[DFT-r2SCAN] SrCaFeGeO6 [P42/mmc, tetragonal]: ΔHf = -2.35 eV/atom
[PET-OMat-S (machine-learned potential)] Be2Zn3Se2Te3 [R3m, rhombohedral]: lowest ω_opt(Γ) (< 0 if imaginary) = 34.50 1/cm
[DFT-r2SCAN] InGa5BP7 [R3m]: V/N = 19.8 Å³ per atom
[MS1] Cr3Ru [Cmcm, orthorhombic] (remark: doubtful): net magnetic moment μ = 0.43 Bohr magnetons per atom
[DFT-r2SCAN] SrNi3O4 [Pm-3n, cubic]: ρ = 6.405 g cm⁻³, average nearest-neighbor distance ⟨dNN⟩ = 2.013 Å, unit-cell parameter a = 5.539 Å, mean Sr-site bond distance (CN = 8) = 2.398 Å
[SCAN] HfTiMoPd [P4mm, tetragonal], under biaxial strain of +3.6% in the (001) plane, other dimensions fixed: mean density of states in a window of roughly ±0.2 eV centred on EF = 0.687 states/eV per atom, average vF = 3.830 10⁵ m/s, energy relative to the unstrained structure = 47.94 meV/atom, mean in-plane stress σ∥ (positive = tensile) = 11.72 GPa
[DFT-PBEsol] Rb4HgP2 [R-3m, rhombohedral] (remark: without LO-TO splitting): highest-frequency Γ mode without LO–TO splitting = 322 1/cm
[DFT-r2SCAN] Nb6MnTl [Pm-3, cubic]: ρ = 9.661 g cm⁻³, average nearest-neighbor distance ⟨dNN⟩ = 2.580 Å, unit-cell parameter a = 5.197 Å, mean Tl-site bond distance (CN = 12) = 2.934 Å